According to rVV10, the (001) surface of AuGa [Pnma] (12.7 Å film) has an electron work function of 4.50 eV. According to GGA-PBE, cesium lead trichloride (CsPbCl3) [Pnma] (remark: doubtful: it includes the strain energy of another functional's geometry) has an E_f of -1.57 eV/atom. According to GGA-PBE, a neutral Ru-on-Al antisite in RuAl2 [I4/mmm] (27-atom cell, Al-rich) has a formation enthalpy of 3.68 eV. At the r²SCAN level, Bi_Cd in ordered Zn0.5Cd0.5Te [P-4m2] (12.5% Bi-doped) (remark: doubtful: the moment doesn't fit the electron count, so bands are partly filled on this k-mesh) shows a M_tot per cell of 0.750 μ_B and a highest spin moment of any atom of 0.191 μ_B. At the PET-OMat-S (machine-learned potential) level, TaCrC2 [P-6] shows a bulk elastic modulus of 294 GPa. At the GGA-PBE level, a (110) film of MgPd (about 9 Å thick, with In for the outermost Mg) shows an electron work function of 4.47 eV. According to DFT-LDA, the (001) surface of ZrTa2C3 [I4/mmm] (20.3 Å film) has a calculated bandgap of 0.00 eV. According to GGA-PBE, AlNaK2P2 [Ibam] has an E_f of -0.57 eV/atom. According to GGA-PBEsol, the (11-20) face of BiNi2Y2Sb [R3m] (film thickness 6.7 Å) has an electron work function of 3.77 eV. According to GGA-PBEsol, the (11-20) face of ordered Ga0.5Al0.5P [R3m] (film thickness 5.8 Å) has a mean NN distance of 2.337 angstrom, a slab thickness between the outermost nuclei of 4.261 angstrom and a closest atom–atom distance of 2.317 angstrom. According to PET-OMat-S (machine-learned potential), NiPd2PtSi3Ge [Pm] has a volume of 14.8 Å³/atom. At the GGA-PBEsol level, InPt2As [Pmn2_1] shows an average DOS within approximately ±0.2 eV of the Fermi level of 0.296 states/eV per atom.